First-principles data

compound  space group  system  functional  remark  work function [eV]  expt.
ordered In$_{0.5}$Ga$_{0.5}$N  R$\bar{3}$m, No. 166  (11$\bar{2}$0) facet, slab thickness = 4.7 Å  r2SCAN  doubtful  4.68  -
AuCu3Sn4  C2/m  (010) surface, 10.5 Å film  r2SCAN  -  4.43  -
gold  Fm$\bar{3}$m, No. 225  (001) facet, slab thickness = 10.2 Å  revPBE  -  4.86  work function 5.47 eV (fcc, single crystal, (001) face)
Se$_4$SnTa  P2/m, No. 10  sheet, 1-layer-thick film  r²SCAN+rVV10  -  5.39  -
OsRhAl2  Fm-3m  (110) surface, 8.4 Å film  PBE  -  4.84  -
copper monoxide  P4$_2$/mmc, No. 131  (101) facet, slab thickness = 10.3 Å  RPBE  -  5.33  CuO (C2/c): work function 5.34 eV (photoemission)
rutile vanadium(IV) oxide  P4$_2$/mnm, No. 136  (001) facet, slab thickness = 4.3 Å  PBE  -  4.93  VO2 (P21/c): work function 4.81 eV
RhRu$_2$  Cmcm, No. 63  (001) facet, slab thickness = 8.5 Å  PBEsol  -  5.22  -
niobium monophosphide  P$\bar{6}$m2, No. 187  (11$\bar{2}$0) facet, slab thickness = 6.6 Å  PBEsol  -  4.10  -
AsGeSe  -  Ga$_{Ge}$ (site 1 of 2) in a sheet, 12.5% Ga doping  PBE  -  5.55  -
CoCuNi  P3m1, No. 156  (11$\bar{2}$0) facet, slab thickness = 4.9 Å  r2SCAN  -  4.43  -
TaWSi4  Cmmm  (010) surface, 4.0 Å film  PW91  -  4.46  -
rock-salt zirconium(III) nitride  Fm$\bar{3}$m, No. 225  (110) facet, slab thickness = 4.8 Å  PBEsol  -  3.19  ZrN (Fm-3m): work function 3.9 eV
HSn$_3$  -  sheet  RPBE  -  4.61  -
Co2Si-type distrontium germanide  -  (110) facet, slab thickness = 4.4 Å  PBE+D3(BJ)  -  1.04  -
Ge3C  P63mc  (10-10) surface, 15.6 Å film  r²SCAN+rVV10  -  4.91  -
C$_2$PTa  R3m, No. 160  (11$\bar{2}$0) facet, slab thickness = 15.2 Å  PBE  -  3.64  -
HfS$_2$Se$_2$Sn  -  Sb$_{Sn}$ in a sheet, 25% Sb doping  PBEsol  -  5.85  -
Pd  Fm-3m  (001) surface, 11.6 Å film  optB88-vdW  -  5.41  Pd (Fm-3m): work function 5 eV (polycrystal, preferred literature value)
AuCu$_2$  P$\bar{3}$m1, No. 164  (11$\bar{2}$0) facet, slab thickness = 4.1 Å  PBE  -  4.78  -
WSTe  P63mc  sheet, 3 layers  vdW-DF-cx  doubtful  3.23  -
tetragonal chromium monoboride  -  (110) facet, slab thickness = 5.1 Å  r2SCAN  -  5.04  CrB (Cmcm): work function 3.03 eV (298 K)
marcasite-type ruthenium diantimonide  Pnnm, No. 58  (100) facet, slab thickness = 9.0 Å  HSE06  -  4.80  -
L10 InMg  -  (110) facet, slab thickness = 6.9 Å  LDA  -  4.08  -